Simulation summary

We ran r2SCAN on an O atom (bonded to 2 In, 1 Ga and 1 Zn at 1.83 to 2.28 Å) in low-density a-InGaZnO$_{4}$ (ρ = 4.75 g/cm³) (melt-quench model no. 2, without defects) (remark: such values missed their lab check; a learned potential made the glass; the sign means little, as η is near 1) and found that its quadrupole coupling C_Q of ¹⁷O is 4.18 MHz and its field-gradient asymmetry η is 0.94.